* trigonal TiNbV2N4 (P3m1, no. 156): PET-OMat-S (machine-learned potential) bulk modulus K 236 GPa
* In2Ga2AlSb5 (R3m): PET-OMAD-S (machine-learned potential) bulk modulus K 43 GPa
* rhombohedral OsGaCl6 (R-3m, no. 166): PET-OMat-S (machine-learned potential) (remark: not the ground state) bulk modulus K 5 GPa
* trigonal Tl3In5S4 (P3m1, no. 156): PBEsol bulk modulus K 29 GPa
* HfNb2Ru3N6 (P312): PBEsol bulk modulus K 322 GPa
* tetragonal TiWCu (P4/nmm, no. 129): EAM (force field) bulk modulus K 146 GPa
* hexagonal ZrNiCuAl (P-6m2, no. 187): EAM (force field) bulk modulus K 106 GPa
* rhombohedral potassium dichloroiodate (R-3m, no. 166): PBEsol bulk modulus K 11 GPa
* monoclinic Co4CdInGe4 (C2/m, no. 12): PET-OMat-S (machine-learned potential) bulk modulus K 115 GPa
* tetragonal MgFeO2 (P4/mmm, no. 123): MACE-MPA-0 (machine-learned potential) bulk modulus K 129 GPa
* cubic LiZrIrPb (F-43m, no. 216): PET-OMat-S (machine-learned potential) bulk modulus K 124 GPa
* rhombohedral Y2ScAlS6 (R3, no. 146): PBEsol bulk modulus K 78 GPa